Simulation summary

With ωB97M-V//ωB97X-D3(BJ), we obtain for the gas-phase dissociation Mo(EtCp)(CO)⁺ → Mo(EtCp)⁺ (rearranged) + CO (remark: not checked against measurements; far from the other functionals) a dissociation energy at 0 K of 1.48 eV.